Computed values

Compound  Space group  experimental value  Method  Remark  Result
TiSrF5  C2/c  -  HSE06  -  magnetic moment 0.1 Bohr magnetons per atom
antiferrodistortive TiSrO3  -  TiSrO3 (Pm-3m): formation enthalpy = -398.9 kcal/mol  LAK  doubtful: it includes the strain energy of another functional's geometry  E_f -3.5 eV/atom